{"compound": "Ti2ZrS6", "space_group": "P-3m1", "system": "neutral S vacancy (site 1 of 3), 36-atom cell, from the pure elements", "method": "DFT-LDA", "remark": "doubtful: it includes the strain energy of another functional's geometry", "defect formation energy [eV]": 3.57}
{"compound": "TiTaWN3", "space_group": "P3m1", "system": "neutral W-on-Ti antisite, 24-atom cell, from the pure elements", "method": "PET-OMat-S (machine-learned potential)", "defect formation energy [eV]": 2.57}
{"compound": "Mo2WNbS8", "space_group": "P1, #1", "system": "neutral hydrogen interstitial defect, 24-atom cell, from the pure elements", "method": "PET-OMAD-S (machine-learned potential)", "remark": "doubtful: it includes the strain energy of another functional's geometry", "defect formation energy [eV]": -0.02}
{"compound": "beta-K2CO3", "system": "neutral copper interstitial defect, 36-atom cell, from the pure elements", "method": "r²SCAN", "defect formation energy [eV]": 4.15}
{"compound": "AlInMgO4", "space_group": "R3m, #160", "system": "neutral copper interstitial defect, 28-atom cell, from the pure elements", "method": "r²SCAN", "defect formation energy [eV]": 4.82}
{"compound": "MoSi3C4", "space_group": "P3m1, #156", "system": "neutral silicon vacancy (site 3 of 3), 32-atom cell, from the pure elements", "method": "PET-MAD-S 1.6 (machine-learned potential)", "defect formation energy [eV]": 5.41}
{"compound": "Au2MgSiO4", "space_group": "P-3m1, #164", "system": "neutral magnesium vacancy, 32-atom cell, from the pure elements", "method": "PET-OMat-S (machine-learned potential)", "defect formation energy [eV]": 7.60}
{"compound": "GaBAs2", "space_group": "R3m, #160", "system": "neutral gallium vacancy, 28-atom cell, from the pure elements", "method": "PBE+D3(BJ)", "remark": "doubtful: it includes the strain energy of another functional's geometry", "defect formation energy [eV]": 1.78}
{"compound": "MoW3S7Se", "space_group": "P3m1, #156", "system": "neutral molybdenum vacancy, 48-atom cell, from the pure elements", "method": "r²SCAN+D3(BJ)-ATM", "remark": "doubtful: it includes the strain energy of another functional's geometry", "defect formation energy [eV]": 7.03}
{"compound": "Al2In3ScN6", "space_group": "P3m1, #156", "system": "neutral nitrogen vacancy (site 6 of 6), 36-atom cell, from the pure elements", "method": "MACE-MPA-0+D3(BJ) (machine-learned potential)", "defect formation energy [eV]": 0.70}
{"compound": "3R-GaSe", "system": "neutral gallium vacancy (site 1 of 2), under +2% of biaxial strain in the (0001) plane, 28-atom cell, Se-rich", "method": "r²SCAN+rVV10", "remark": "doubtful: it includes the strain energy of another functional's geometry", "defect formation energy [eV]": 1.52}
{"compound": "Ga3P2As", "space_group": "P-4m2, #115", "system": "neutral phosphorus antisite on the arsenic site, 24-atom cell, from the pure elements", "method": "r²SCAN", "remark": "doubtful: it includes the strain energy of another functional's geometry", "defect formation energy [eV]": -0.16}
{"compound": "CuBa2O3", "space_group": "Immm, #71", "system": "neutral barium vacancy, 30-atom cell, from the pure elements", "method": "vdW-DF-cx", "remark": "doubtful: it includes the strain energy of another functional's geometry", "defect formation energy [eV]": 6.71}
{"compound": "TaZrB2", "space_group": "R-3m, #166", "system": "neutral zirconium antisite on the tantalum site, 28-atom cell, from the pure elements", "method": "GGA-PBE", "defect formation energy [eV]": 0.71}
{"compound": "TiPt3SSe7", "space_group": "Pm", "system": "neutral Pt vacancy (next to 2 S and 4 Se), 24-atom cell, from the pure elements", "method": "SevenNet-l3i5 (machine-learned potential)", "remark": "doubtful: it includes the strain energy of another functional's geometry", "defect formation energy [eV]": 1.99}
{"compound": "Ge3SiO8", "space_group": "C2, #5", "system": "neutral germanium vacancy (site 2 of 2), 24-atom cell, from the pure elements", "method": "PBEsol+D3(BJ)", "defect formation energy [eV]": 8.15}
{"compound": "CdZnSeTe", "space_group": "R3m", "system": "neutral Te-on-Se antisite, 28-atom cell, from the pure elements", "method": "GGA-PBEsol", "remark": "doubtful: it includes the strain energy of another functional's geometry", "defect formation energy [eV]": 0.34}
{"compound": "Co4GeSi3", "space_group": "R3, #146", "system": "neutral germanium vacancy, 32-atom cell, from the pure elements", "method": "GGA-PBEsol", "remark": "doubtful: it includes the strain energy of another functional's geometry", "defect formation energy [eV]": 2.00}
{"compound": "Mo2SeTe3", "space_group": "P-3m1, #164", "system": "neutral selenium antisite on the tellurium site (site 1 of 3), 36-atom cell, from the pure elements", "method": "rev-vdW-DF2", "defect formation energy [eV]": -0.61}
{"compound": "cuprite-type Ag2O", "system": "neutral silver vacancy, 24-atom cell, O-rich", "method": "MACE-MPA-0 (machine-learned potential)", "defect formation energy [eV]": 0.00}
{"compound": "ZrHfN2", "space_group": "P-6m2, #187", "system": "neutral hafnium vacancy, 36-atom cell, from the pure elements", "method": "PET-OMAD-S (machine-learned potential)", "defect formation energy [eV]": 4.80}
{"compound": "Ga4P3As", "space_group": "P-4m2, #115", "system": "neutral phosphorus self-interstitial, 32-atom cell, from the pure elements", "method": "SCAN", "remark": "doubtful: it includes the strain energy of another functional's geometry", "defect formation energy [eV]": 3.43}
{"compound": "Ga3PAsSb", "space_group": "Imm2, #44", "system": "neutral antimony self-interstitial, 30-atom cell, from the pure elements", "method": "GGA-PBEsol", "defect formation energy [eV]": 2.92}
{"compound": "TiSi", "space_group": "Cmmm, #65", "system": "neutral titanium vacancy, 32-atom cell, Si-rich", "method": "GGA-PBE", "remark": "doubtful: it includes the strain energy of another functional's geometry", "defect formation energy [eV]": 0.43}